DFT results

ordered Hf0.5Zr0.5O2 (Pc), O vacancy defect adjacent to interstitial H, at an O site coordinated by 1 Hf and 2 Zr (mean distance 2.11 Å), magnetic moment 1 μB in charge state -2 and 0 μB in charge state -3 | r2SCAN (remark: one charge would lose its carrier to a band; the host also self-traps holes; such values missed their lab check) | free-to-bound emission linewidth at 0 K (hole capture in charge state -3) 0.44 eV
wurtzite AlN (P63mc), Mn on Al's site, net spin 4 μB at charge 0 and 5 μB at charge -1 | r2SCAN (remark: such values missed their lab check) | full width at half maximum of the emission band at 0 K for electron capture at charge 0 0.58 eV | free-to-bound emission linewidth at 0 K (hole capture in charge state -1) 0.53 eV
Ge, B substitutional adjacent to a monovacancy, spin-polarized, total moment 1 μB at charge state -2 and 0 μB at charge state -3 | HSE06 (remark: the pair isn't bound at some charges; less sure for a partly filled level; depends on the cell's size; such values missed their lab check) | full width at half maximum of the emission band at 0 K for electron capture at charge -2 0.07 eV | free-to-bound emission linewidth at 0 K (hole capture in charge state -3) 0.06 eV
zinc-blende SiC, Co substituting for Si, total magnetic moment 1 μB for q = 0 and 2 μB for q = -1, metastable configuration at q = -1 | HSE06 (remark: such values missed their lab check) | full width at half maximum of the emission band at 0 K for electron capture at charge 0 0.37 eV | free-to-bound emission linewidth at 0 K (hole capture in charge state -1) 0.35 eV
rhombohedral perovskite LaAlO3, Co substituting for Al, total magnetic moment 2 μB for q = 0 and 3 μB for q = -1, metastable configuration at q = 0 | HISS (remark: a lower electronic state was found; such values missed their lab check) | full width at half maximum of the emission band at 0 K for electron capture at charge 0 0.68 eV | free-to-bound emission linewidth at 0 K (hole capture in charge state -1) 0.63 eV
GaAs, interstitial Ru, spin-polarized, total moment 1 μB at charge state +1 and 2 μB at charge state 0 | HSE06 (remark: such values missed their lab check) | full width at half maximum of the emission band at 0 K for electron capture at charge +1 0.11 eV | free-to-bound emission linewidth at 0 K (hole capture in charge state 0) 0.12 eV
c-In2O3, As substituting for O, spin-polarized, total moment 1 μB at charge state +2 and 0 μB at charge state +1 | DD-r²SCAN (remark: it has rearranged away from the named sites; one charge is never the lowest (negative U); such values missed their lab check) | full width at half maximum of the emission band at 0 K for electron capture at charge +2 0.42 eV
Si, Ga substitutional adjacent to interstitial Fe, spin-polarized, total moment 4 μB at charge state +1 and 3 μB at charge state 0 | r2SCAN (remark: such values missed their lab check) | full width at half maximum of the emission band at 0 K for electron capture at charge +1 0.09 eV
α-Al2O3, C substituting for O adjacent to an O vacancy defect, total magnetic moment 0 μB for q = +2 and 1 μB for q = +1, metastable configuration at q = +1 | HISS (remark: it has rearranged away from the named sites; a lower electronic state was found; such values missed their lab check) | free-to-bound emission linewidth at 0 K (hole capture in charge state +1) 0.68 eV
monoclinic HfO2 (P21/c), In on Hf's site next to interstitial H, net spin 1 μB at charge -1 and 0 μB at charge -2, in a metastable form at charge -2 | HSE06 (remark: one charge is never the lowest (negative U); a lower electronic state was found; the pair isn't bound at some charges; one charge would lose its carrier to a band; the host also self-traps holes; such values missed their lab check) | free-to-bound emission linewidth at 0 K (hole capture in charge state -2) 0.48 eV
cubic Y2O3 (Ia-3), Fe on Y's site, on the Y site with 6 O neighbours at a mean 2.28 Å, net spin 3 μB at charge +2 and 4 μB at charge +1 | HISS (remark: such values missed their lab check) | full width at half maximum of the emission band at 0 K for electron capture at charge +2 0.63 eV
GaN, Mn substituting for Ga adjacent to Sn substituting for Ga, spin-polarized, total moment 3 μB at charge state +2 and 4 μB at charge state +1 | DD-r²SCAN (remark: the pair isn't bound at some charges; such values missed their lab check) | full width at half maximum of the emission band at 0 K for electron capture at charge +2 0.49 eV
C (Fd-3m), Mg on C's site, net spin 1 μB at charge -1 and 0 μB at charge -2 | HSE06 (remark: such values missed their lab check) | full width at half maximum of the emission band at 0 K for electron capture at charge -1 0.29 eV | free-to-bound emission linewidth at 0 K (hole capture in charge state -2) 0.27 eV
antiferrodistortive SrTiO3, Au substituting for Ti, spin-polarized, total moment 0 μB at charge state -1 and 1 μB at charge state -2 | HSE06 (remark: one charge is never the lowest (negative U); depends on the cell's size; may include a distortion of the host itself; such values missed their lab check) | free-to-bound emission linewidth at 0 K (hole capture in charge state -2) 0.61 eV
bixbyite Sc2O3, O vacancy defect, spin-polarized, total moment 0 μB at charge state +2 and 1 μB at charge state +1 | HSE06 (remark: such values missed their lab check) | full width at half maximum of the emission band at 0 K for electron capture at charge +2 0.57 eV | free-to-bound emission linewidth at 0 K (hole capture in charge state +1) 0.57 eV
m-ZrO2, Zr interstitial, spin-polarized, total moment 0 μB at charge state +4 and 1 μB at charge state +3 | DD-r²SCAN (remark: an unsure charge correction; such values missed their lab check) | full width at half maximum of the emission band at 0 K for electron capture at charge +4 0.53 eV
GaP, Ga interstitial, total magnetic moment 1 μB for q = +2 and 0 μB for q = +1, metastable configuration at q = +1 | HISS (remark: such values missed their lab check) | full width at half maximum of the emission band at 0 K for electron capture at charge +2 0.16 eV | free-to-bound emission linewidth at 0 K (hole capture in charge state +1) 0.17 eV
monoclinic InGaZnO4 (P2/m), Mg substituting for Zn adjacent to a Zn antisite on the Ga site, ordered cation arrangement, net magnetization 1 μB (q = 0), 0 μB (q = -1) | HISS (remark: such values missed their lab check) | full width at half maximum of the emission band at 0 K for electron capture at charge 0 0.54 eV
rutile GeO2 (P4_2/mnm), As substituting for Ge, spin-polarized, total moment 1 μB at charge state 0 and 0 μB at charge state -1 | HISS (remark: one charge is never the lowest (negative U); such values missed their lab check) | free-to-bound emission linewidth at 0 K (hole capture in charge state -1) 0.71 eV
ZrSiO4 (I41/amd), vacancy of Si, net spin 1 μB at charge -1 and 0 μB at charge -2, in a metastable form at charge -1 | r2SCAN (remark: one charge is never the lowest (negative U); such values missed their lab check) | full width at half maximum of the emission band at 0 K for electron capture at charge -1 0.53 eV | free-to-bound emission linewidth at 0 K (hole capture in charge state -2) 0.48 eV
c-BAs, Cr substituting for B, spin-polarized, total moment 3 μB at charge state 0 and 4 μB at charge state -1 | DD-r²SCAN (remark: such values missed their lab check) | full width at half maximum of the emission band at 0 K for electron capture at charge 0 0.10 eV | free-to-bound emission linewidth at 0 K (hole capture in charge state -1) 0.12 eV
MgO (Fm-3m), Os on Mg's site, net spin 1 μB at charge +1 and 0 μB at charge 0 | DD-r²SCAN (remark: such values missed their lab check) | full width at half maximum of the emission band at 0 K for electron capture at charge +1 0.76 eV
alpha-quartz SiO2 (P3_221), Ga substituting for Si adjacent to Zr substituting for Si, spin-polarized, total moment 1 μB at charge state 0 and 0 μB at charge state -1 | DD-r²SCAN (remark: the pair isn't bound at some charges; such values missed their lab check) | full width at half maximum of the emission band at 0 K for electron capture at charge 0 0.65 eV | free-to-bound emission linewidth at 0 K (hole capture in charge state -1) 0.63 eV
CdTe, Zr substituting for Cd, spin-polarized, total moment 0 μB at charge state +2 and 1 μB at charge state +1 | r2SCAN (remark: such values missed their lab check) | full width at half maximum of the emission band at 0 K for electron capture at charge +2 0.13 eV | free-to-bound emission linewidth at 0 K (hole capture in charge state +1) 0.13 eV
β-Si3N4 (P6_3/m), C substituting for Si adjacent to C substituting for Si, total magnetic moment 0 μB for q = 0 and 1 μB for q = -1, metastable configuration at q = 0 | HSE06 (remark: one charge is never the lowest (negative U); the pair isn't bound at some charges; such values missed their lab check) | full width at half maximum of the emission band at 0 K for electron capture at charge 0 0.63 eV | free-to-bound emission linewidth at 0 K (hole capture in charge state -1) 0.69 eV
ZnTe, Sn substituting for Zn, spin-polarized, total moment 0 μB at charge state +2 and 1 μB at charge state +1 | DD-r²SCAN (remark: such values missed their lab check) | full width at half maximum of the emission band at 0 K for electron capture at charge +2 0.18 eV | free-to-bound emission linewidth at 0 K (hole capture in charge state +1) 0.16 eV
A-type La2O3, vanadium substituting for La, spin-polarized, total moment 2 μB at charge state 0 and 3 μB at charge state -1 | HISS (remark: one vibration describes it poorly; the host also self-traps holes; such values missed their lab check) | free-to-bound emission linewidth at 0 K (hole capture in charge state -1) 0.42 eV
ZnSe, Ti substituting for Zn, spin-polarized, total moment 0 μB at charge state +2 and 1 μB at charge state +1 | HSE06 (remark: such values missed their lab check) | full width at half maximum of the emission band at 0 K for electron capture at charge +2 0.24 eV
orthorhombic Si2N2O (Cmc2_1), N antisite on the O site, spin-polarized, total moment 1 μB at charge state 0 and 0 μB at charge state -1 | DD-r²SCAN (remark: such values missed their lab check) | full width at half maximum of the emission band at 0 K for electron capture at charge 0 0.69 eV | free-to-bound emission linewidth at 0 K (hole capture in charge state -1) 0.67 eV